{"formula": "bare (0001) face of ruthenium", "case": "reaction Hf(MeCp)2Me(OMe) → C14H19HfO* + H* (by C-H scission; Hf(MeCp)2Me(OMe) = methoxo(methyl)bis(methylcyclopentadienyl)hafnium) at a full inhibitor layer of butanethiol (bound by BuSH → C4H9S* + ½ H2; 5.7 per nm²), less one molecule per cell,, 1.57 nm² supercell, gas pressure 10 Pa", "xc": "transition-state theory on optB88-vdW//r2SCAN+rVV10", "remark": "not checked against measurements; an unconfirmed saddle; with estimated vibrations", "Arrhenius activation energy referenced to the adsorbed state at 250 °C [eV]": 1.91, "log10[k(250 °C)/s⁻¹] for the adsorbed precursor state reacting": -7.9, "log10 of the rate constant of the reverse reaction in s⁻¹ at 250 °C": 8.7, "log10 of the reactive uptake coefficient at 250 °C": -18.1}
{"formula": "Mo(110) with a (2×1) array of threefold-coordinated O adatoms at a coverage of 0.5 ML", "case": "reaction Ru(dmbd)(CO)3 → C9H9O3Ru* + H* (by C-H scission, on the surface's metal atoms; Ru(dmbd)(CO)3 = tricarbonyl(2,3-dimethylbutadiene)ruthenium), 1.12 nm² supercell, gas pressure 10 Pa", "xc": "transition-state theory on optB88-vdW//r2SCAN+rVV10", "remark": "r2SCAN+rVV10 missed its lab check on sticking probabilities; includes a rearrangement of the surface; with estimated vibrations", "Arrhenius activation energy referenced to the adsorbed state at 250 °C [eV]": 1.79, "log10[k(250 °C)/s⁻¹] for the adsorbed precursor state reacting": -4.0}
{"formula": "non-crystalline SiO2 with 4.1 surface OH groups per square nanometer", "case": "reaction O-H* + Ru(tmm)(CO)3 → O-Ru(CO)3(tmm·H)* (Ru(tmm)(CO)3 = tricarbonyl(trimethylenemethane)ruthenium) at a full inhibitor layer of trimethoxy(propyl)silane (bound by Si(nPr)(OMe)3 + H* → SiC5H13O2* + CH4O; 2.8 per nm²), less one molecule per cell,, 1.45 nm² supercell, gas pressure 10 Pa", "xc": "transition-state theory on optB88-vdW//r2SCAN+rVV10", "remark": "not checked against measurements; an unconfirmed saddle; one patch of a glass that a learned potential made; the slab has a lower form; with estimated vibrations", "Arrhenius activation energy referenced to the adsorbed state at 250 °C [eV]": 1.39, "log10[k(250 °C)/s⁻¹] for the adsorbed precursor state reacting": -1.3, "log10 of the rate constant of the reverse reaction in s⁻¹ at 250 °C": 4.1, "log10(r_fwd / s⁻¹) per site at 250 °C, reverse reaction neglected": -5.3}
{"formula": "non-crystalline HfO2 with 6.7 surface OH groups per square nanometer", "case": "reaction O-H* + MoOF4 → O-MoOF3* + HF, 1.19 nm² supercell, gas pressure 10 Pa", "xc": "transition-state theory on ωB97M-V//r2SCAN+rVV10", "remark": "r2SCAN+rVV10 missed its lab check on sticking probabilities; includes a rearrangement of the surface; one patch of a glass that a learned potential made; the adsorbed molecule has a nearly broken bond; the products lie above the transition state; the saddle covers only part of the step", "Arrhenius activation energy referenced to the adsorbed state at 250 °C [eV]": 0.94, "log10[k(250 °C)/s⁻¹] for the adsorbed precursor state reacting": 3.8}
{"formula": "amorphous Si3N4 with 4.3 NH2 and 4.3 NH per nm²", "case": "reaction N-H* + Mo(NtBu)2(NMe2)2 → N-Mo(NtBu)2(NMe2)* + HNMe2 (Mo(NtBu)2(NMe2)2 = bis(tert-butylimido)bis(dimethylamido)molybdenum) at a full inhibitor layer of acetic acid (bound by AcOH + NH2* → C2H3O2* + NH3; 4.3 per nm²), 1.16 nm² cell, gas at 10 Pa", "xc": "transition-state theory on HSE06-D3(BJ)//r2SCAN+rVV10", "remark": "not checked against measurements; an unconfirmed saddle; crowded by its periodic images; its edge-sharing tetrahedra may be unusually reactive; one patch of a glass that a learned potential made; the slab has a lower form; with estimated vibrations", "Arrhenius activation energy referenced to the adsorbed state at 250 °C [eV]": 2.34, "log10[k(250 °C)/s⁻¹] for the adsorbed precursor state reacting": -11.9}
{"formula": "bare (111) face of copper", "case": "reaction Hf(NEtMe)4 → Hf(NEtMe)3* + NEtMe* (Hf(NEtMe)4 = tetrakis(ethylmethylamido)hafnium) at a full inhibitor layer of ethanol (bound by EtOH → C2H5O* + ½ H2; 4.7 per nm²), less one molecule per cell,, 1.48 nm² supercell, gas pressure 10 Pa", "xc": "transition-state theory on r2SCAN+rVV10", "remark": "not checked against measurements; from a constrained structure, not a true saddle; the inhibitors move aside, over an unknown barrier; with estimated vibrations", "Arrhenius activation energy referenced to the adsorbed state at 250 °C [eV]": 0.62, "log10 of the attempt frequency for reaction from the adsorbed state in s⁻¹ at 250 °C": 10.9, "log10[k(250 °C)/s⁻¹] for the adsorbed precursor state reacting": 4.9, "log10(r_fwd / s⁻¹) per site at 250 °C, reverse reaction neglected": -3.3}
{"formula": "bare TiN(100)", "case": "reaction Hf(NMe2)4 → C8H23HfN4* + H* (by C-H scission, on the surface's metal atoms; Hf(NMe2)4 = tetrakis(dimethylamido)hafnium) at a full inhibitor layer of 3-hexyne (bound by hexyne → C6H9* + ½ H2; 2.8 per nm²), 1.78 nm² cell, gas at 10 Pa", "xc": "transition-state theory on r2SCAN+rVV10", "remark": "not checked against measurements; from a constrained structure, not a true saddle; its electronic state is in doubt; with estimated vibrations", "Arrhenius activation energy referenced to the adsorbed state at 250 °C [eV]": 1.54, "log10 of the attempt frequency for reaction from the adsorbed state in s⁻¹ at 250 °C": 7.8, "log10[k(250 °C)/s⁻¹] for the adsorbed precursor state reacting": -7.0}
{"formula": "non-crystalline Al2O3 with 7.2 OH nm⁻², on which O-H* + MoOCl4 → O-MoOCl3* + HCl has taken place", "case": "reaction MoOCl3* + H2 → MoHOCl2* + HCl, 1.11 nm² supercell, gas pressure 10 Pa", "xc": "transition-state theory on rev-vdW-DF2//r2SCAN+rVV10", "remark": "not checked against measurements; one patch of a glass that a learned potential made; the slab has a lower form", "Arrhenius activation energy referenced to the adsorbed state at 250 °C [eV]": 0.99, "log10[k(250 °C)/s⁻¹] for the adsorbed precursor state reacting": 1.6, "log10 of the rate constant of the reverse reaction in s⁻¹ at 250 °C": 10.0, "Ea,des of the gaseous product at 250 °C (Arrhenius) [eV]": 0.30, "log10 of the first-order rate constant for desorption of the gaseous product in s⁻¹ at 250 °C": 12.5, "log10 of the reactive uptake coefficient at 250 °C": -12.0}
{"formula": "non-crystalline Ta2O5 with 4.7 surface OH groups per square nanometer", "case": "reaction [C2H5O]* + MoO2Cl2 → Cl* + [C2H5O]MoO2Cl at a full inhibitor layer of ethanol (bound by EtOH + OH* → C2H5O* + H2O; 4.7 per nm²), 1.27 nm² supercell, gas pressure 10 Pa", "xc": "transition-state theory on HSE06-D3(BJ)//r2SCAN+rVV10", "remark": "not checked against measurements; from a constrained structure, not a true saddle; one patch of a glass that a learned potential made; the products lie above the transition state; the slab has a lower form; with estimated vibrations", "Arrhenius activation energy referenced to the adsorbed state at 400 °C [eV]": 0.38, "log10[k(400 °C)/s⁻¹] for the adsorbed precursor state reacting": 10.4, "log10 of the reactive uptake coefficient at 400 °C": -1.7}
{"formula": "Cu2O(100) with 5.6 bridging OH per nm² (a model of copper's native oxide)", "case": "reaction [C2H3O2]* + MoCl5 → Cl* + [C2H3O2]MoCl4* at a full inhibitor layer of acetic acid (bound by AcOH + OH* → C2H3O2* + H2O; 5.6 per nm²), 1.43 nm² cell, gas at 10 Pa", "xc": "transition-state theory on optB88-vdW//r2SCAN+rVV10", "remark": "not checked against measurements; from a constrained structure, not a true saddle; its electronic state is in doubt; the top may be a constrained point on the way into the layer; with estimated vibrations", "Arrhenius activation energy referenced to the adsorbed state at 400 °C [eV]": 0.70, "log10[k(400 °C)/s⁻¹] for the adsorbed precursor state reacting": 7.3, "log10 of the rate constant of the reverse reaction in s⁻¹ at 400 °C": 8.8, "log10(r_fwd / s⁻¹) per site at 400 °C, reverse reaction neglected": 1.2}
{"formula": "bare W(110)", "case": "reaction HfCl4 → HfCl3* + Cl* at a full inhibitor layer of N,N-dimethylaniline (bound by PhNMe2 → C8H10N* + ½ H2; 2.0 per nm²), 1.48 nm² cell, gas at 10 Pa", "xc": "transition-state theory on optB88-vdW//r2SCAN+rVV10", "remark": "not checked against measurements; with estimated vibrations", "Arrhenius activation energy referenced to the adsorbed state at 250 °C [eV]": 0.24, "log10[k(250 °C)/s⁻¹] for the adsorbed precursor state reacting": 10.8, "log10 of the rate constant of the reverse reaction in s⁻¹ at 250 °C": 12.3, "log10(r_fwd / s⁻¹) per site at 250 °C, reverse reaction neglected": 4.1}
{"formula": "bare (111) face of platinum", "case": "reaction MoO2Cl2 → MoO2Cl* + Cl* at a full inhibitor layer of 3-hexyne (bound by hexyne → C6H9* + ½ H2; 3.0 per nm²), 1.67 nm² supercell, gas pressure 10 Pa", "xc": "transition-state theory on rev-vdW-DF2//r2SCAN+rVV10", "remark": "not checked against measurements; an unconfirmed saddle; with estimated vibrations", "Arrhenius activation energy referenced to the adsorbed state at 400 °C [eV]": 2.26, "log10[k(400 °C)/s⁻¹] for the adsorbed precursor state reacting": -4.7, "log10 of the rate constant of the reverse reaction in s⁻¹ at 400 °C": 9.8, "log10(r_fwd / s⁻¹) per site at 400 °C, reverse reaction neglected": -13.3}
{"formula": "4H-SiC(0001) surface with each outermost Si atom capped by a single H", "case": "reaction Si-H* + Hf(NMe2)4 → Si-Hf(NMe2)3* + HNMe2 (Hf(NMe2)4 = tetrakis(dimethylamido)hafnium), 0.98 nm² supercell, gas pressure 10 Pa", "xc": "transition-state theory on r2SCAN+rVV10", "remark": "this method missed its lab check on sticking probabilities; from a constrained structure, not a true saddle; on the hexagonally stacked one of this polytype's two terraces; with estimated vibrations", "Arrhenius activation energy referenced to the adsorbed state at 250 °C [eV]": 0.94, "log10 of the attempt frequency for reaction from the adsorbed state in s⁻¹ at 250 °C": 9.9, "log10[k(250 °C)/s⁻¹] for the adsorbed precursor state reacting": 0.9, "log10 of the reactive uptake coefficient at 250 °C": -13.6}
{"formula": "amorphous Si2N2O slab bearing NH2 (1.7 nm⁻²), OH (3.4 nm⁻²) and NH (3.4 nm⁻²)", "case": "reaction O-H* + GeH4 → O-GeH3* + H2, 1.18 nm² supercell, gas pressure 10 Pa", "xc": "transition-state theory on optB88-vdW//r2SCAN+rVV10", "remark": "r2SCAN+rVV10 missed its lab check on sticking probabilities; its edge-sharing tetrahedra may be unusually reactive; one patch of a glass that a learned potential made; the slab has a lower form", "Arrhenius activation energy referenced to the adsorbed state at 250 °C [eV]": 1.38, "log10[k(250 °C)/s⁻¹] for the adsorbed precursor state reacting": -2.2, "log10 of the rate constant of the reverse reaction in s⁻¹ at 250 °C": -4.7, "log10 of the reactive uptake coefficient at 250 °C": -14.2}
{"formula": "bare C54-TiSi2(001)", "case": "reaction Hf(NMe2)4 → C8H23HfN4* + H* (by C-H scission; Hf(NMe2)4 = tetrakis(dimethylamido)hafnium) at a full inhibitor layer of (dimethylamino)trimethylsilane (bound by SiMe3(NMe2) → SiC3H9* + C2H6N*; 1.3 per nm²), 1.57 nm² cell, gas at 10 Pa", "xc": "transition-state theory on optB88-vdW//r2SCAN+rVV10", "remark": "not checked against measurements; the slab has a lower form; with estimated vibrations", "Arrhenius activation energy referenced to the adsorbed state at 250 °C [eV]": 1.04, "log10[k(250 °C)/s⁻¹] for the adsorbed precursor state reacting": -1.9, "log10 of the rate constant of the reverse reaction in s⁻¹ at 250 °C": 7.8, "log10 of the reactive uptake coefficient at 250 °C": -13.2}